Compound & Symmetry & Case & Functional & Remark & Formation energy [eV per atom] & lab value \\
\hline
ordered SrMg0.5Zn0.5F4 & P4/mmm, no. 123 & 1/1 superlattice & PBEsol+D3(BJ) & doubtful: it includes the strain energy of another functional's geometry & -3.4 & - \\
BaSrCd4As4 & P-3m1 & 2 + 2 superlattice & DFT-r2SCAN & - & -0.8 & - \\
AgAl2Cu2Ni & P4mm, no. 99 & 2/2 superlattice & MACE-MPA-0 (machine-learned potential) & - & -0.2 & - \\
rock-salt CrN & Fm-3m & - & DFT-PBE & not the ground state; doubtful: it includes the strain energy of another functional's geometry & -0.3 & formation enthalpy -0.622 eV/atom \\
Ag3Au3Li2 & P-6m2, no. 187 & 1/1 superlattice & RPBE & doubtful: it includes the strain energy of another functional's geometry & -0.2 & - \\
GaInN4ScY & R3m, no. 160 & 1/1 superlattice & SevenNet-l3i5 (machine-learned potential) & - & -0.8 & - \\
MgVAsP & P-6m2 & 2 + 2 superlattice & PET-OMat-S (machine-learned potential) & - & -0.4 & - \\
ordered TiSi0.75Ge0.25 & Pmmm, no. 47 & - & MS2 & doubtful: it includes the strain energy of another functional's geometry & -0.5 & - \\
GePbSiSn & P-4m2, no. 115 & 2/2 superlattice & SevenNet-0 (machine-learned potential) & - & 0.3 & - \\
vanadium ditelluride & - & sheet & PET-OMat-S (machine-learned potential) & doubtful: it includes the strain energy of another functional's geometry & -0.3 & - \\
Pt2NiPdGe2Si2 & Pm & 2 + 2 superlattice & DFT-PBEsol & - & -0.6 & - \\
Cd2ClP & - & sheet & r2SCAN+D3(BJ) & doubtful: it includes the strain energy of another functional's geometry & -0.4 & - \\